DFT results

We ran vdW-DF2 on InCrO3 (R3c) (-1% biaxial strain in the (10-10) plane) and found that its net magnetic moment μ is 0.60 μB per atom.
We ran DFT (r2SCAN) on ZnHg<sub>2</sub>MgO<sub>4</sub> (Pmmm) and found that its DOS within ~0.2 eV of E<sub>F</sub> is 0.124 states/eV per atom.
We ran DFT (PBEsol) on Ga<sub>2</sub>Mo<sub>2</sub>HfSc (Amm2) (+1.5% uniaxial strain parallel to [010]) and found that its strain-induced change in total energy is 1.800 meV atom⁻¹ and its uniaxial stress σ (positive in tension) is 2.404 GPa.
We ran rev-vdW-DF2 on Sn3Ge5Se7Te (Pm) (+1.8% shear strain between [100] and [010]) and found that its hole conductivity effective mass (directional harmonic mean) is 0.357 mₑ, its strain-induced change in total energy is 0.994 meV atom⁻¹ and its shearing stress (τ) is 0.693 GPa.
When Nb<sub>2</sub>HfN<sub>3</sub> (P-3m1) (P = 2.5 GPa) is calculated with DFT (PBEsol), the DOS within ~0.2 eV of E<sub>F</sub> is 0.401 states/eV per atom.
We ran DFT (PBEsol) on ZnCdGeO<sub>4</sub> (Imma) (cell parameters taken from CdZnSnO<sub>4</sub>) and found that its m<sub>e</sub>* is 0.14 mₑ.
We ran DFT-LDA on GeSi4C5 (R3m) and found that its volume is 11.2 Å^3/atom.
We ran HSE06@PBE on SbSI (Pnma) (sheared by +1.5% between the [010] and [100] axes) and found that its calculated energy gap is 2.18 eV. Experimentally, unstrained SbSI (paraelectric, Pnma) has an optical gap of 1.95 eV (300 K, optical absorption edge).
We ran DFT (PBEsol) on Sc<sub>2</sub>SnSe<sub>4</sub> (I-4m2) and found that its enthalpy of formation is -1.23 eV atom⁻¹.
We ran MACE-MPA-0 (machine-learned potential) on Ge<sub>5</sub>Si<sub>7</sub> (P3m1) and found that its C44 is 41.87 GPa, its Hill-averaged Poisson ratio is 0.253, its estimated Vickers hardness (empirical correlation) is 7.224 GPa, its longitudinal wave speed c<sub>L</sub> in a polycrystal is 6.352 km s⁻¹, its speed of sound (shear waves, polycrystal) is 3.654 km s⁻¹ and its θ<sub>D</sub>^el is 433.7 K.
When Al<sub>2</sub>Ga<sub>2</sub>N<sub>3</sub>Sb (Pm) (biaxially strained by -2.25% in the (001) plane) is calculated with DFT (r2SCAN), the largest N–ligand distance in the first coordination shell is 1.960 Å.
We ran rigid-ion Morse (force field) on GeSiO<sub>4</sub> (I-4) (biaxially strained by +1.5% in the (001) plane) (remark: doubtful) and found that its volume is 19.0 Å^3/atom.
When Pd<sub>4</sub>Se (P-42<sub>1</sub>c) (biaxially strained by -1% in the (001) plane) is calculated with DFT (PBEsol), the volume is 15.3 Å^3/atom.
We ran DFT (PBE) on Ga2AlInO6 (R3) (-2% biaxial strain in the (0001) plane) and found that its strain-induced change in total energy is 11.90 meV atom⁻¹ and its average in-plane stress (tensile positive) is -9.021 GPa.
When Al<sub>2</sub>ZnGeO<sub>6</sub> (I4/m) is calculated with DFT (PBEsol), the hole conductivity effective mass (directional harmonic mean) is 1.455 mₑ.
When Co3Si (P63/mmc) (spins ferromagnetic) is calculated with DFT (PBE), the net magnetic moment μ is 0.00 μB per atom.
When MoCaS<sub>2</sub>Cl (I-4m2) (-3% uniaxial strain parallel to [100]) is calculated with DFT-LDA, the volume is 22.5 Å^3/atom.
We ran MACE-MPA-0 (machine-learned potential) on In<sub>3</sub>Co<sub>4</sub>Au (P-6m2) and found that its volume is 17.7 Å^3/atom.
We ran CHGNet 0.3.0 (machine-learned potential) on BaSrTi2O6 (P4/mmm) (+2.4% biaxial strain in the (100) plane) and found that its volume is 13.1 Å^3/atom.
We ran HSE06@PBE on SnHfCa<sub>2</sub>O<sub>6</sub> (Fm-3m) (P = 4.5 GPa) and found that its calculated energy gap is 5.62 eV.
We ran DFT (PBE) on PbTaS<sub>2</sub> (P6<sub>3</sub>/mmc) ((0001) plane strained biaxially by -2.4%, remaining dimensions unchanged) and found that its ⟨d<sub>NN</sub>⟩ is 2.582 Å, its minimum first-shell coordination distance d<sub>min</sub> of S is 2.467 Å and its largest S–ligand distance in the first coordination shell is 2.467 Å.
We ran rev-vdW-DF2 on Tl<sub>2</sub>ClI (Amm2) and found that its hole conductivity effective mass (directional harmonic mean) is 0.357 mₑ.
We ran DFT (PBE) on AlGa<sub>3</sub>P<sub>4</sub> (R3m) (biaxially strained by +1.2% in the (0001) plane) and found that its volume is 21.2 Å^3/atom.
We ran DFT (PBEsol) on CdBa<sub>2</sub>B<sub>6</sub>O<sub>12</sub> (R-3) and found that its calculated direct gap E<sub>g</sub>,dir is 4.538 eV.